Calculated properties

According to optB86b-vdW, Ba3CoO6 in C2/m (cell parameters taken from Ba3IrO6) has a density of electronic states g(E) within roughly 0.2 eV on either side of the Fermi level of 0.746 states/eV per atom, a spin polarization P close to the Fermi level of -97.03 % and a largest local spin magnetic moment μ_spin of 1.490 μB. According to PET-OMat-S+D3(BJ) (machine-learned potential), γ-indium(II) selenide (at 4.5 GPa) has a lowest zone-center optical phonon frequency (negative if imaginary) of 38.90 cm^-1. At the HISS level, NiCo2Pt in P4/mmm (remark: without LO-TO splitting) shows an ω_max(Γ) of 245 cm^-1. At the r2SCAN0 level, AuGeAs in R3m (cell parameters taken from AuSiAs) shows a calculated smallest direct gap of 2.859 eV.